Simulation summary

In experiments on HgSe (F-43m), the formation enthalpy is -43.3 kJ/mol, or -0.224 eV/atom. With PBEsol, we obtain for wurtzite mercury(II) selenide (space group No. 186) a heat of formation of -0.20 eV per atom.
Calculations on the Ir-Ni compound Ir8Ni (space group No. 139) with SevenNet-l3i5 (machine-learned potential) yield a B0 of 329 GPa.
Calculations on Cu3AsSe4 (space group No. 215) (-1% uniaxial strain along [001]) with PET-OMat-S (machine-learned potential) yield an average volume per atom of 22.1 Å³/atom.
Calculations on VWSiC3 (space group No. 156) with PBEsol+DMFT yield a largest lasting magnetic moment of any d shell in the paramagnetic regime of 0.126 μ_B, a largest instantaneous d-electron local moment of 1.685 μ_B and an effective mass enhancement of 1.087.
Calculations on lead cadmium telluride (PbCd4Te5) (space group No. 139) with EV93 (remark: doubtful) yield a D(E) averaged from about 0.2 eV below to about 0.2 eV above EF of 0.336 states/eV per atom.
Calculations on the Ti-Cu compound Ti4Cu3 (space group No. 139) (on the lattice of Ti4Ag3) with WC yield a D(E) averaged from about 0.2 eV below to about 0.2 eV above EF of 0.814 states/eV per atom.
Measurements on unstrained WO3 (P21/c) find a smallest direct gap of 3.5 eV (direct optical gap, photoelectrochemical). With PBEsol, we obtain for h-tungstia (space group No. 191) (+2% biaxial strain in the (11-20) plane) a calculated minimum direct energy gap of 1.243 eV.
Calculations on C10H4F3NO2S (space group P21/c) with optB88-vdW (remark: doubtful) yield a hole conductivity effective mass (directional harmonic mean) of 5.247 m0.